## SSeTi (#186)
r2SCAN+rVV10 results
density of states within about 0.2 eV of the Fermi level: 0.193 states/eV per atom

## HfCoNiSi2 (I-4m2), (100) surface, 7.4 Å film
DFT-r2SCAN results
remark: doubtful: the cells may differ in a second way, such as a distortion that only some of them made, so their differences needn't come from the stated change
density of states within about 0.2 eV of the Fermi level: 0.666 states/eV per atom

## Ru2CoPtAl4 (P4/mmm), (110) surface, 10.5 Å film
DFT-PBEsol results
density of states within about 0.2 eV of the Fermi level: 0.621 states/eV per atom

## Ag₂Sr (#74), (110) facet, 4.0 Å film
DFT-r2SCAN results
density of states within about 0.2 eV of the Fermi level: 0.342 states/eV per atom

## AsNRu (#31), (100) facet, 8.5 Å film
LDA+SOC results
density of states within about 0.2 eV of the Fermi level: 0.443 states/eV per atom

## AlCr₂, (110)-oriented film, about 8 Å thick
DFT (LDA) results
remark: doubtful
density of states within about 0.2 eV of the Fermi level: 0.746 states/eV per atom

## HfTiN2 (P4/mmm), (110) surface, 4.4 Å film
rev-vdW-DF2 results
density of states within about 0.2 eV of the Fermi level: 0.557 states/eV per atom

## CrB-type CaSi, (001) facet, 9.7 Å film
DFT-PBEsol results
remark: doubtful
density of states within about 0.2 eV of the Fermi level: 0.253 states/eV per atom